trigonal Cs3RbK2Sb2 (cesium rubidium potassium antimonide) (space group P3m1)
functional: r2SCAN
shear modulus (Hill average): 6.13 GPa
Young's modulus (Hill average): 15.55 GPa
elastic constant C11: 21.50 GPa
elastic constant C12: 8.21 GPa
elastic constant C13: 5.08 GPa

orthorhombic In-Au-Sn compound InAu3Sn (100) surface (space group Pmmn), 5.5 Å film
functional: BLYP
remark: doubtful
work function: 4.0 eV

NbCuAl2 (space group P4/mmm), Pd substituting for Cu, 1 in 8
functional: MACE-MPA-0 (machine-learned potential)
substitution energy: -0.8 eV

orthorhombic Au2PRbSe4 (space group I222)
functional: HSE06
formation energy: -0.4 eV per atom

trigonal Fe-Co-Pt compound Fe3Co2Pt (10-10) surface (space group P-3m1), 3.5 Å film
functional: r2SCAN
remark: doubtful
net magnetic moment: 2.4 μB per atom

orthorhombic Mg-Pd-Zn compound Mg5PdZn2 (space group Fmmm), point defect Ni_Pd, 1 in 4
functional: rev-vdW-DF2
density of states within about 0.4 eV of the Fermi level: 0.333 states/eV per atom

orthorhombic Ta-Mo compound Ta5Mo (space group Cmmm)
functional: r2SCAN
volume: 18 Å³ per atom

Sn5Ge4Si (space group C2), Al substituting for Sn (site 4 of 5), 1 in 15
functional: LDA
density of states within about 0.4 eV of the Fermi level: 0.145 states/eV per atom